Calculated properties

- Cd₂Mg₂Ca (space group No. 139): HSE12s (remark: without LO-TO splitting) top zone-centre optical mode 235 cm^-1
- HgNaLiF₆ (space group No. 149): SevenNet-0 (machine-learned potential) (remark: doubtful: it relaxed to a cell whose proportions differ from the given one's by over 8%) softest optical mode frequency at q = 0 (negative if unstable) 38.21 cm^-1
- ordered Mg₀.₅Zn₀.₅SiP₂ (space group No. 82), same cell size and shape as CdZnSi₂P₄: HSE calculated Eg 2.10 eV
- TiGe (space group P4/mmm): r²SCAN softest optical mode frequency at q = 0 (negative if unstable) 146.3 cm^-1
- MnPd2In (space group Fm-3m), +1.5% biaxial strain in the (001) plane: HSE (remark: without LO-TO splitting) top zone-centre optical mode 185 cm^-1
- BaCs₂Cl₄ (space group No. 139): DFT-LDA average electron effective mass 0.44 m_0
- Be3Mg5S6Se2 (space group P3m1): GGA-PBEsol direction-averaged hole mass mh (harmonic mean) 0.575 m_0, Voigt–Reuss–Hill shear modulus 20.74 GPa, modulus of elasticity (Hill average) 56.12 GPa, C11 93.96 GPa, C12 45.74 GPa
- Mn₃Nb₂Ta (space group No. 123): HSEsol calculated Eg 0.00 eV